First-principles data

adsorbate-free Ge(100) with buckled Ge-Ge dimers in a p(2×2) arrangement, surface Ge atom (bonded to 3 Ge, and to O of the adsorbate; 0.7 Å below the adsorbate-free surface's top heavy atom) beside intact adsorbed acetic acid, adsorbed at an areal density of 0.78/nm² by r2SCAN on r2SCAN+rVV10 geometries → Ge Bader charge (ground state) 0.31 e, Bader charge on Ge in the core-hole state, including the charge of the hole 0.13 e